Computed values

clean (111) surface of copper, reaction HfCp(NMe2)3 → Hf(C5H5)(NMe2)2* + NMe2* (HfCp(NMe2)3 = (cyclopentadienyl)tris(dimethylamido)hafnium) at a full inhibitor layer of butanoic acid (bound by nPrCOOH → C4H7O2* + ½ H2; 6.1 per nm²), less one molecule per cell,, slab cell with a surface area of 1.48 nm²
functional: rev-vdW-DF2//r²SCAN+rVV10
remark: not checked against measurements; a surface atom is drawn up, over an unknown barrier
energy of the adsorbed products relative to the separated reactants: 2.56 eV

a-SiO2 slab with 4.1 surface OH per nm², reaction [C8H18O3P]* + Mo(CO)6 → [C8H18O3P]Mo(CO)5* + CO at a full inhibitor layer of octylphosphonic acid (bound by OctPO3H2 + OH* → PC8H18O3* + H2O; 4.1 per nm²), less one molecule per cell,, slab cell with a surface area of 1.45 nm²
functional: ωB97M-V//r²SCAN+rVV10
remark: not checked against measurements; one patch of a glass that a learned potential made; the reference layer relaxed to a lower form; the slab has a lower form
energy of the adsorbed products relative to the separated reactants: 1.10 eV

clean TiN(100), reaction [C2H5S]* + Ru(EtCp)2 → EtCp* + [C2H5S]Ru(EtCp) (Ru(EtCp)2 = bis(ethylcyclopentadienyl)ruthenium) at a full inhibitor layer of diethyl disulfide (bound by Et2S2 → 2 C2H5S*; 2.8 per nm²), less one molecule per cell,, slab cell with a surface area of 1.78 nm²
functional: optB88-vdW//r²SCAN+rVV10
remark: not checked against measurements
net reaction energy with reactants and products at infinite separation: 1.99 eV

clean (0001) surface of ruthenium, reaction Ru(EtCp)2 → C14H17Ru* + H* (by C-H scission; Ru(EtCp)2 = bis(ethylcyclopentadienyl)ruthenium) at a full inhibitor layer of acetone (bound by acetone → C3H5O* + ½ H2; 4.4 per nm²), slab cell with a surface area of 1.57 nm²
functional: optB88-vdW//r²SCAN+rVV10
remark: not checked against measurements; the inhibitors move aside, over an unknown barrier
energy of the adsorbed products relative to the separated reactants: 0.72 eV

clean (0001) surface of cobalt, reaction CCTBA → Co2(CO)5(C6H10)* + CO* (CCTBA = dicobalt hexacarbonyl tert-butylacetylene), slab cell with a surface area of 1.47 nm²
functional: RPBE//r²SCAN+rVV10
remark: not checked against measurements
energy of the adsorbed products relative to the separated reactants: -0.61 eV

model native oxide of Mo: a-MoO3, 4.1 OH nm⁻², reaction O-H* + Ru(EtCp)(dmpd) → O-Ru(EtCp)* + Hdmpd (Ru(EtCp)(dmpd) = (2,4-dimethylpentadienyl)(ethylcyclopentadienyl)ruthenium), slab cell with a surface area of 1.46 nm²
functional: rev-vdW-DF2//r²SCAN+rVV10
remark: not checked against measurements; one patch of a glass that a learned potential made
net reaction energy with reactants and products at infinite separation: 0.03 eV

amorphous Ta2O5 with 4.7 OH per nm², carrying the product of O-H* + Ru(acac)3 → O-Ru(acac)2* + Hacac, reaction Ru(acac)2* + H2 → RuH(acac)* + Hacac, slab cell with a surface area of 1.27 nm²
functional: rev-vdW-DF2//r²SCAN+rVV10
remark: not checked against measurements; a structure isn't fully relaxed; one patch of a glass that a learned potential made; the slab has a lower form
energy of the adsorbed products relative to the separated reactants: 0.70 eV
net reaction energy with reactants and products at infinite separation: 1.24 eV

a-HfO2 slab with 6.7 surface OH per nm², reaction O-H* + HfCl4 → O-HfCl3* + HCl at a full inhibitor layer of p-toluidine (bound by toluidine + OH* → C7H8N* + H2O; 4.2 per nm²), slab cell with a surface area of 1.19 nm²
functional: ωB97M-V//r²SCAN+rVV10
remark: not checked against measurements; one patch of a glass that a learned potential made; other bonds change too
energy of the adsorbed products relative to the separated reactants: 0.03 eV
net reaction energy with reactants and products at infinite separation: 0.42 eV

silicon (100)-(2×1) surface in which every dimer carries one NH2 group and one hydrogen atom (NH2 always on the same side of the row), reaction MoOCl4 → MoCl4* + O*, slab cell with a surface area of 1.18 nm²
functional: optB88-vdW//r²SCAN+rVV10
remark: not checked against measurements
energy change from isolated reactants to adsorbed products, surface annealed: -2.72 eV

amorphous Si3N4 with 4.3 NH2 and 4.3 NH per nm², reaction N-H* + HfCp(NMe2)3 → N-Hf(NMe2)3* + CpH (HfCp(NMe2)3 = (cyclopentadienyl)tris(dimethylamido)hafnium), 1.16 nm² cell
functional: rev-vdW-DF2//r²SCAN+rVV10
remark: not checked against measurements; its edge-sharing tetrahedra may be unusually reactive; one patch of a glass that a learned potential made; the slab has a lower form
energy of the adsorbed products relative to the separated reactants: -0.47 eV
net reaction energy with reactants and products at infinite separation: -0.09 eV
energy cost of desorbing the volatile by-product: 0.38 eV

clean (110) surface of molybdenum, reaction Si(OH)(OtBu)3 → Si(OH)(OtBu)2* + OtBu* (Si(OH)(OtBu)3 = tris(tert-butoxy)(hydroxy)silane) at a full inhibitor layer of (dimethylamino)trimethylsilane (bound by SiMe3(NMe2) → SiC5H14N* + ½ H2; 2.0 per nm²), slab cell with a surface area of 1.54 nm²
functional: r²SCAN+rVV10
remark: not checked against measurements; a product has no bond to the surface, and might desorb; other bonds change too; the inhibitors move aside, over an unknown barrier
energy of the adsorbed products relative to the separated reactants: 2.09 eV

bare W(110), reaction AlMe2(OiPr) → AlC4H10O* + CH3* (AlMe2(OiPr) = isopropoxodimethylaluminium) at a full inhibitor layer of aniline (bound by aniline → C6H6N* + ½ H2; 2.7 per nm²), 1.48 nm² cell
functional: rev-vdW-DF2//r²SCAN+rVV10
remark: not checked against measurements; the inhibitors move aside, over an unknown barrier
energy of the adsorbed products relative to the separated reactants: -0.28 eV

clean (111) surface of iridium, reaction MoCl5 → MoCl5* (between the inhibitors) at a full inhibitor layer of (dimethylamino)trimethylsilane (bound by SiMe3(NMe2) → SiC5H14N* + ½ H2; 1.9 per nm²), slab cell with a surface area of 1.59 nm²
functional: optB88-vdW//r²SCAN+rVV10
remark: not checked against measurements; the inhibitors move aside, over an unknown barrier
energy of the adsorbed products relative to the separated reactants: -2.57 eV

amorphous Si2N2O substrate exposing 1.7 NH2, 3.4 OH and 3.4 NH sites per square nanometer, reaction N-H* + Ru(dmbd)(CO)3 → N-Ru(CO)3(dmbd·H)* (Ru(dmbd)(CO)3 = tricarbonyl(2,3-dimethylbutadiene)ruthenium), slab cell with a surface area of 1.18 nm²
functional: ωB97M-V//r²SCAN+rVV10
remark: not checked against measurements; its edge-sharing tetrahedra may be unusually reactive; one patch of a glass that a learned potential made; the slab has a lower form
energy of the adsorbed products relative to the separated reactants: 0.72 eV

dimerized Ge(100)-(2×1) surface saturated with one H atom per dimer atom, reaction Si2H6 → SiH3* + SiH3*, slab cell with a surface area of 1.28 nm²
functional: optB88-vdW//r²SCAN+rVV10
remark: not checked against measurements
energy change from isolated reactants to adsorbed products, surface annealed: 0.94 eV

GaN(0001) with 75% of the surface Ga atoms bearing OH and 25% bearing H2O, reaction MoCl5 → MoCl5* (in which the surface's O-H bond parts), slab cell with a surface area of 1.05 nm²
functional: HSE06-D3(BJ)//r²SCAN+rVV10
remark: not checked against measurements; the polar slab has an unscreened field; the slab has a lower form
energy of the adsorbed products relative to the separated reactants: -1.66 eV

amorphous WO3 surface bearing 4.1 OH groups per square nanometer, a model of the native oxide on W metal, reaction O-H* + HfCl4 → O-HfCl3* + HCl at a full inhibitor layer of trimethoxy(propyl)silane (bound by Si(nPr)(OMe)3 + H* → SiC5H13O2* + CH4O; 2.0 per nm²), less one molecule per cell,, slab cell with a surface area of 1.46 nm²
functional: optB88-vdW//r²SCAN+rVV10
remark: not checked against measurements; one patch of a glass that a learned potential made; other bonds change too
energy of the adsorbed products relative to the separated reactants: -0.86 eV
net reaction energy with reactants and products at infinite separation: -0.43 eV

disordered RuO2 adlayer on Ru(0001) with surface OH coverage of 3.8 per nm² (model of native RuOx on Ru), reaction O-H* + AlMe3 → O-AlMe2* + CH4 (AlMe3 = trimethylaluminium), slab cell with a surface area of 1.57 nm²
functional: rev-vdW-DF2//r²SCAN+rVV10
remark: not checked against measurements; its electronic state is in doubt; one patch of a glass that a learned potential made; the reference surface relaxed to a lower form
energy of the adsorbed products relative to the separated reactants: -2.27 eV
net reaction energy with reactants and products at infinite separation: -2.13 eV
ΔE, separated reactants → separated products, annealed surface: -2.24 eV
energy cost of desorbing the volatile by-product: 0.13 eV

hydroxylated monoclinic ZrO2(-111), with 4.5 bridging OH per nm², carrying the product of Ru(C6H6)(chd) → Ru(C6H6)* + chd, reaction Ru(C6H6)* + H2 → RuH(C6H6·H)*, slab cell with a surface area of 1.33 nm²
functional: rev-vdW-DF2//r²SCAN+rVV10
remark: not checked against measurements; the path runs on past a lower product
energy of the adsorbed products relative to the separated reactants: 0.15 eV

amorphous Al2O3 bearing 7.2 fluorine atoms per square nanometer, reaction F* + Hf(MeCp)2Me(OMe) → Me* + Hf(MeCp)2F(OMe) (Hf(MeCp)2Me(OMe) = methoxo(methyl)bis(methylcyclopentadienyl)hafnium), slab cell with a surface area of 2.22 nm²
functional: ωB97M-V//r²SCAN+rVV10
remark: not checked against measurements; one patch of a glass that a learned potential made; the slab has a lower form
energy of the adsorbed products relative to the separated reactants: -1.30 eV

clean NiAl(110), reaction Hf(OtBu)4 → Hf(OtBu)3* + OtBu* (Hf(OtBu)4 = tetrakis(tert-butoxo)hafnium), slab cell with a surface area of 0.92 nm²
functional: rev-vdW-DF2//r²SCAN+rVV10
remark: not checked against measurements
energy of the adsorbed products relative to the separated reactants: -0.44 eV